At the HSEsol level, Ag4Br3Cl (space group Amm2) (remark: doubtful: it includes the strain energy of another functional's geometry) shows a ΔE_mix vs. P42/mnm AgCl and P42/mnm AgBr of 1.563 meV per atom.